Computed values

Formula & Case & Method & Remark & Q − Q_self for the vacancy hop, with Zr as the self-diffusing atom (barrier difference less binding) [eV] \\
\hline
In_Zr substitutional defect in amorphous Ni50Zr50 & unweighted average over sites & PBEsol on r²SCAN geometries & the same calculation in r2SCAN missed its lab check; a learned potential made the glass; only 2 sites gave a value; sites were chosen for an easy hop of the host's atom & 0.06 \\
Ta_Zr substitutional defect in amorphous Ni50Zr50 & unweighted average over sites & PBEsol on r²SCAN geometries & the same calculation in r2SCAN missed its lab check; a learned potential made the glass; only 1 site gave a value; sites were chosen for an easy hop of the host's atom & 0.56 \\
Hf_Zr substitutional defect in amorphous Ni50Zr50 & unweighted average over sites & PBEsol on r²SCAN geometries & the same calculation in r2SCAN missed its lab check; a learned potential made the glass; only 2 sites gave a value; sites were chosen for an easy hop of the host's atom & 0.09 \\
Ga_Zr substitutional defect in amorphous Ru50Zr50 & unweighted average over sites & RPBE on r²SCAN geometries & the same calculation in r2SCAN missed its lab check; a learned potential made the glass; only 1 site gave a value; sites were chosen for an easy hop of the host's atom & -0.16 \\